Calculated properties

crystal; system; method; remark; result
Ge(111)-H surface; "reaction SiH4(g) + H* → SiH3* + H2(g) (exchange with a surface group; the molecule's Si atom gives one of its own H atoms to the leaving group, and takes the surface's) at a surface Ge atom, periodic surface cell, 1.25 nm²"; r2SCAN+rVV10; -; "difference in zero-point energy between the transition state and the adsorbed state -0.13 eV; ZPE correction to the apparent activation barrier, measured from the separated reactants -0.09 eV; zero-point vibrational energy (ZPVE) correction to the adsorption energy of the reactant before it reacts 0.03 eV; zero-point energy correction to the reaction energy from the separated reactants to the separated products -0.10 eV"
O vacancy with 2 added F atoms near the amorphous Al2O3/bixbyite In2O3(001) interface; d_int = 0.1 Å (in a-Al2O3, from interface #1); HSE06 hybrid DFT; "one site in one model; a nearby site is lower; a lower state of another sort isn't counted; a lower structure may be missing; not checked against measurements"; "defect passivation energy for atom exchange with F2 molecules at a mid-gap Fermi level in bixbyite-type In2O3 (negative when exothermic) -5.06 eV; passivation reaction energy (negative if exothermic) from 2 HF, releasing H2 (Fermi level at mid-gap of bixbyite In2O3) 0.75 eV"
V_O in an W(110)/m-HfO2(010)/W(110) stack with 5.6 extra O atoms per nm²; in the m-HfO2 dielectric, 3.9 Å from the terminating plane of the electrode at interface 1, first shell of 3 Hf, density per area 9.4×10¹³ cm⁻²; HSE06 hybrid DFT; "one site in one model; includes a wider rearrangement of the stack; not checked against measurements"; "defect formation energy, EF set by the metal electrode, μ from the total energy of the O2 molecule 5.59 eV; O scavenging energy with the electrode interior taking up this site's O interstitially (negative = energy gain) 6.15 eV; ΔE(O: this site → nearer interface), negative if favorable 1.81 eV"
a-InGaZnO4 (cooling rate 270 K/ps); "O atom (bonded to 2 In and 2 Zn; 3.65 Å from the defect) at interstitial H (charge +1; as a hydroxyl; nearest metals Ga at 2.5 Å, In at 2.7 Å, Zn at 3.0 Å, In at 3.2 Å and Ga at 3.6 Å)"; HSE06 on r2SCAN geometries; "such values missed their lab check; a learned potential made the glass; the sign means little, as η is near 1"; ¹⁷O C_Q 1.91 MHz